Calculated properties

According to PET-OMat-S (machine-learned potential), rhombohedral Ti2CSi in R-3m has an arithmetic mean of the Voigt and Reuss shear moduli of 81.89 GPa, an E_VRH of 209.5 GPa, an elastic stiffness constant C11 of 281.2 GPa, an elastic stiffness constant C12 of 102.5 GPa, an elastic stiffness constant C13 of 87.67 GPa and an elastic stiffness constant C33 of 303.8 GPa.
According to DFT (r2SCAN), CdHgSe2 in Cm has an arithmetic mean of the Voigt and Reuss shear moduli of 14.14 GPa, an E_VRH of 38.80 GPa, a Poisson's ratio (Voigt–Reuss–Hill average) of 0.373, an aggregate compressional wave velocity VP of 3.224 km/s, an isotropic aggregate VS of 1.453 km/s and a θD^el of 158.4 K.
At the PET-OMAD-S (machine-learned potential) level, trigonal LaYS3 in P3m1 shows an arithmetic mean of the Voigt and Reuss shear moduli of 17.63 GPa, an E_VRH of 48.47 GPa, an elastic stiffness constant C11 of 87.73 GPa, an elastic stiffness constant C12 of 64.97 GPa, an elastic stiffness constant C13 of 50.09 GPa and an elastic stiffness constant C33 of 78.85 GPa.
At the PET-OMat-S (machine-learned potential) level, rhombohedral InGaNSb in R3m shows an arithmetic mean of the Voigt and Reuss shear moduli of 21.12 GPa, an E_VRH of 56.68 GPa, an elastic stiffness constant C11 of 89.08 GPa, an elastic stiffness constant C12 of 49.56 GPa, an elastic stiffness constant C13 of 37.45 GPa and an elastic stiffness constant C33 of 110.5 GPa.